DFT results

| Formula | Symmetry | System | Theory | Distance from the Zn atom to its nearest neighbour, Te (charge +2) [Å] | Distance from the Zn atom to its nearest neighbour, Sb (charge 0) [Å] |
|---|---|---|---|---|---|
| rhombohedral Bi3SbTe6 | No. 166 | Zn interstitial, an ordered alloy | hybrid DFT (HSE06) | 2.57 | 2.63 |